1. Co1 Fe1 Ru4 Sc6 (P4/mmm), [100] axis strained by +3%, remaining dimensions unchanged: DFT-HSE06 theoretical band gap 0.00 eV
2. zirconium dodecaboride (Fm3̄m), -1.2% (111) biaxial strain: DFT-HSE06 lowest optical phonon at the zone centre (negative if imaginary) 190.5 cm⁻¹
3. Ba1 In1 Sr1 Zn6 (P3m1): DFT-PBEsol density of states within about 0.4 eV of the Fermi level 0.467 states/eV per atom
4. Ni1 Si3 Zr1 (Cmmm), under 3 GPa pressure: HISS+SOC volume 14.4 Å³/atom
5. Fe5Pt2 (C2/m), on the lattice of Fe5Co2: DFT-PBEsol mean distance to the nearest neighbour 2.373 Å, mean distance from the Pt site to its 8 nearest neighbours 2.508 Å
6. neptunium nitride (P6₃mc): DFT-PBEsol volume 17.5 Å³/atom
7. Ca2 Hg1 O3 (Immm): DFT-PBEsol lowest optical phonon at the zone centre (negative if imaginary) 73.06 cm⁻¹, mean electronic relative permittivity 5.986, long-wavelength refractive index (mean over directions) 2.447
8. Hf1 S2 Se4 W2 (P3m1): DFT-r2SCAN (remark: doubtful: it includes the strain energy of another functional's geometry) energy of formation -0.84 eV/atom
9. PbCd2ZnSe4 (Pm): optB88-vdW energy of formation -0.55 eV/atom
10. As2 B1 Ga3 N2 (Pm): DFT-r2SCAN volume 14.5 Å³/atom
11. Ag1 Ga1 Hg2 Te4 (I4̄): DFT-PBEsol bulk modulus 45 GPa
12. Mn8 Pd1 Ru3 (P4/mmm): PET-OMat-S (machine-learned potential) lowest optical phonon at the zone centre (negative if imaginary) 65.50 cm⁻¹